DFT results

At the HSE06 level, Sn on the Sb site (Sn_Sb) in zinc-blende GaSb (space group F-43m) shows a nearest-neighbour distance dNN of Sn (neighbour: Ga), charge 0 of 2.59 Å and a Sn displacement from the ideal lattice site, charge state 0 of 0.00 Å.